Simulation summary

DFT-r2SCAN gives RbBe2P3O10 (space group C2/c) a Be quadrupolar coupling constant C_Q (absolute value) of 0.210 MHz and a max. NQR freq. (Be) of 0.111 MHz.
DFT-r2SCAN predicts that calcium copper arsenide (CaCuAs₂) (space group Pnma, no. 62) has a Cu quadrupolar coupling constant C_Q (absolute value) of 7.91 MHz and a max. NQR freq. (Cu) of 3.96 MHz.
DFT-r2SCAN gives Ni2Bi3 (space group R-3c) a Bi quadrupolar coupling constant C_Q (absolute value) of 405 MHz and a max. NQR freq. (Bi) of 67.0 MHz.
DFT-r2SCAN predicts that intermetallic Ba₂Pt₆ZnSn (space group C2/m, no. 12) has a Zn quadrupolar coupling constant C_Q (absolute value) of 29.5 MHz, a max. NQR freq. (Zn) of 8.78 MHz, a tin electric field gradient (V_zz) of -20.5 ×10²¹ V/m² and an EFG asymmetry parameter η at the Sn site of 0.28.
r²SCAN+U predicts that HgCu₂CaBa₂O₆ (Hg1212) has a Ca quadrupolar coupling constant C_Q (absolute value) of 1.10 MHz, a max. NQR freq. (Ca) of 0.236 MHz, a copper electric field gradient (V_zz) of -3.96 ×10²¹ V/m², an EFG asymmetry parameter η at the Cu site of 0.00, a Cu quadrupolar coupling constant C_Q (absolute value) of 21.1 MHz and a max. NQR freq. (Cu) of 10.5 MHz.
DFT-r2SCAN gives CaMgIr (space group Pnma) a Mg quadrupolar coupling constant C_Q (absolute value) of 2.88 MHz and a max. NQR freq. (Mg) of 0.858 MHz.
DFT-r2SCAN gives intermetallic BaCu₂Au₉ (space group I4₁/amd, no. 141) a Cu quadrupolar coupling constant C_Q (absolute value) of 14.2 MHz and a max. NQR freq. (Cu) of 7.17 MHz.
DFT-r2SCAN predicts that intermetallic ZrRu₃Al₂ (space group P4/mmm, no. 123) has an Al quadrupolar coupling constant C_Q (absolute value) of 2.00 MHz and a max. NQR freq. (Al) of 0.600 MHz.
r²SCAN+rVV10 gives rubidium sodium silver chloride (RbNaAgCl₃) (space group P2₁/m, no. 11) a Na quadrupolar coupling constant C_Q (absolute value) of 0.975 MHz, a max. NQR freq. (Na) of 0.545 MHz, a silver electric field gradient (V_zz) of -4.46 ×10²¹ V/m² and an EFG asymmetry parameter η at the Ag site of 0.89.
DFT-r2SCAN predicts that zirconium vanadium silver nitride (Zr₂VAgN) (space group P4/mmm, no. 123) has a N quadrupolar coupling constant C_Q (absolute value) of 0.245 MHz and a max. NQR freq. (N) of 0.184 MHz.
DFT-r2SCAN predicts that intermetallic CaGdNi₂Zn (space group Imm2, no. 44) has a Gd quadrupolar coupling constant C_Q (absolute value) of 380 MHz, a max. NQR freq. (Gd) of 195 MHz, a nickel electric field gradient (V_zz) of 4.68 ×10²¹ V/m², an EFG asymmetry parameter η at the Ni site of 0.78, a Ni quadrupolar coupling constant C_Q (absolute value) of 18.3 MHz and a max. NQR freq. (Ni) of 10.0 MHz.
r²SCAN+rVV10 predicts that Ta2PtSe4S2 (space group C2/m) has a S quadrupolar coupling constant C_Q (absolute value) of 12.5 MHz and a max. NQR freq. (S) of 6.84 MHz.
DFT-r2SCAN gives intermetallic Ni₂AuGa₂ (space group P4/mbm, no. 127) a Ga quadrupolar coupling constant C_Q (absolute value) of 12.8 MHz and a max. NQR freq. (Ga) of 6.49 MHz.
DFT-r2SCAN gives intermetallic Sc₄Ru₂PdSn (space group R3̄m, no. 166) a Pd quadrupolar coupling constant C_Q (absolute value) of 25.6 MHz, a max. NQR freq. (Pd) of 7.69 MHz, a tin electric field gradient (V_zz) of 0.12 ×10²¹ V/m² and an EFG asymmetry parameter η at the Sn site of 0.00.
r²SCAN+rVV10 gives K3AuS2 (space group R-3c) a S quadrupolar coupling constant C_Q (absolute value) of 17.3 MHz and a max. NQR freq. (S) of 8.64 MHz.
DFT-r2SCAN predicts that Sr2ZnMoO6 (space group C2/m) has a Zn quadrupolar coupling constant C_Q (absolute value) of 1.37 MHz, a max. NQR freq. (Zn) of 0.398 MHz, a molybdenum electric field gradient (V_zz) of 1.03 ×10²¹ V/m², an EFG asymmetry parameter η at the Mo site of 0.38, a Mo quadrupolar coupling constant C_Q (absolute value) of 0.547 MHz and a max. NQR freq. (Mo) of 0.160 MHz.